Computed values

LAK on r2SCAN geometries gives an O atom (bonded to 1 In, 1 Ga and 1 Zn; 3.32 Å from the defect) at an O vacancy (charge +2; the missing O was bonded to 1 In, 2 Ga and 1 Zn; nearest metals Ga at 2.3 Å, In at 2.4 Å, Ga at 2.5 Å, Ga at 2.8 Å and Zn at 2.9 Å) in InGaZnO4 in the amorphous state (remark: such values missed their lab check; a learned potential made the glass) a ¹⁷O C_Q of 4.82 MHz.

HSE06 on r2SCAN geometries predicts that an O atom (bonded to 2 In and 1 Zn; 3.28 Å from the defect) at interstitial H (charge -1; as a hydroxyl; nearest metals Zn at 2.4 Å, Zn at 2.6 Å, Zn at 2.7 Å, Zn at 2.7 Å and Zn at 2.9 Å) in amorphous In-Zn-O with In:Zn = 1:1 (remark: such values missed their lab check; a learned potential made the glass; it may ionize in a larger cell; metals trap two of the electrons, and in HSE06 such forms are almost never as stable as charge +1; includes a lasting rearrangement of the glass) has a ¹⁷O C_Q of 4.27 MHz.

HSE06 on r2SCAN geometries gives an O atom (bonded to 2 In and 1 Ga at 1.88 to 2.22 Å) in amorphous In-Ga-Zn oxide (In:Ga:Zn = 4:2:3) (defect-free, quenched sample 3) (remark: such values missed their lab check; a learned potential made the glass) a ¹⁷O C_Q of 2.96 MHz.

HSE06 on r2SCAN geometries predicts that an O atom (bonded to 1 In and 2 Ga; 2.83 Å from the defect) at an O vacancy holding one H (charge -1; as H on metal; the missing O was bonded to 1 In and 2 Ga; nearest metals Ga at 1.8 Å, Ga at 1.8 Å, In at 2.1 Å, Ga at 3.6 Å and Ga at 3.6 Å) in a-In–Ga–Zn–O with cation ratio In:Ga:Zn = 2:3:1 (remark: such values missed their lab check; a learned potential made the glass; it may ionize in a larger cell; metals trap two of the electrons, and in HSE06 such forms are almost never as stable as charge +1) has a ¹⁷O C_Q of 5.33 MHz.

HSE06 on r2SCAN geometries predicts that an O atom (bonded to 1 Ga and 3 Zn; 3.64 Å from the defect) at an O vacancy (charge +2; the missing O was bonded to 2 In and 1 Ga; nearest metals In at 2.3 Å, In at 2.4 Å, Ga at 2.6 Å, Zn at 3.4 Å and Ga at 3.5 Å) in a-In–Ga–Zn–O with cation ratio In:Ga:Zn = 3:1:2 (remark: such values missed their lab check; a learned potential made the glass) has a ¹⁷O C_Q of 0.76 MHz.

r²SCAN predicts that an O atom (neighbours Zn at 2.02 Å (which has 4 O), In at 2.15 Å (5 O), In at 2.17 Å (5 O), In at 2.22 Å (6 O); H at 2.26 Å; 2.26 Å from the defect) at interstitial H (charge -1; as H on metal; nearest metals In at 1.7 Å, In at 2.2 Å, Zn at 2.3 Å, Zn at 3.4 Å and In at 3.5 Å) in a-In–Ga–Zn–O with cation ratio In:Ga:Zn = 10:1:1 (remark: such values missed their lab check; a learned potential made the glass; usually not the lowest form at this charge; includes a lasting rearrangement of the glass) has a ¹⁷O C_Q of -2.57 MHz and a quadrupolar asymmetry of 0.14.

LAK on r2SCAN geometries predicts that an O atom (bonded to 3 Ga at 1.83 to 2.04 Å) in Ga2O3 in the amorphous state (defect-free, quenched sample 3) (remark: such values missed their lab check; a learned potential made the glass) has a ¹⁷O C_Q of 5.63 MHz.

r²SCAN gives an O atom (bonded to 2 In, 1 Ga and 1 Zn; 3.88 Å from the defect) at interstitial H (charge -1; as H on metal; nearest metals Zn at 1.6 Å, In at 1.8 Å, In at 3.2 Å, In at 3.4 Å and Ga at 3.5 Å) in a-In–Ga–Zn–O with cation ratio In:Ga:Zn = 2:1:1 (remark: such values missed their lab check; a learned potential made the glass; usually not the lowest form at this charge; includes a lasting rearrangement of the glass) a ¹⁷O C_Q of -1.31 MHz and a quadrupolar asymmetry of 0.54.